{"formula": "H2 adsorbed on Ru(0001) precovered with 1.3 chd per nm²", "case": "1.59 nm² cell, chd: 1,3-cyclohexadiene", "xc": "rev-vdW-DF2", "remark": "this method missed its lab check on clean surfaces; it may split as it lands; the search may have missed a lower arrangement of the layer; the clean surface's cell may differ in width", "change in adsorption energy relative to the clean surface (positive = weaker binding) [eV]": 0.06}
{"formula": "CHOH adsorbed on (110)-oriented Mo precovered with ethylbenzene at 1.7 × 10¹⁴ molecules/cm²", "case": "1.75 nm² cell, PhEt: ethylbenzene", "xc": "r2SCAN+rVV10//rev-vdW-DF2", "remark": "the same calculation in rev-vdW-DF2 missed its lab check on clean surfaces; an adsorbed state may be short-lived; the search may have missed a lower arrangement of the layer; the clean surface's cell may differ in width", "change in adsorption energy relative to the clean surface (positive = weaker binding) [eV]": 0.12}